Computed values

CsSbClF$_{3}$ (112) [I$\bar{4}$2m], top layer Cs, then 2 Cl, from the bulk band edges
functional: DFT-r2SCAN
ionization energy: 5.61 eV

BaTa2O6 [Pbam], (110) surface, ending in half a plane of Ba over O, from the bulk band edges
functional: DFT-HSE06
ionization energy: 5.40 eV

beta-germanium nitride (0001), top layer Ge$_{3}$N$_{4}$, then Ge$_{3}$N$_{4}$, from the bulk band edges
functional: DFT-r2SCAN
ionization energy: 6.27 eV

CoSF (101) [P2/m], top layer F, then S, from the bulk band edges
functional: DFT-r2SCAN
ionization energy: 6.76 eV